crystal & case & method & remark & Bader charge of the attacked Hf [e] & Bader charge of the leaving O [e] & Bader charge of the molecule's N [e] & Bader charge of the transferred H [e] \\
\hline
glassy HfAl2O5 & reaction Hf-O + NH3 → Hf-NH2 + H-O of one molecule with one Hf-O bond, at one 3.89 Å bond picked for a low transition state, with the attacked Hf bonded to 6 O, and the leaving O to 1 Al and 2 Hf at angles of 64°, 67° and 134° to the bond, with the molecule beside it, before it reacts & r2SCAN+rVV10 & a learned potential made the glass; other bonds change too & 2.60 & -1.46 & -1.36 & 0.45 \\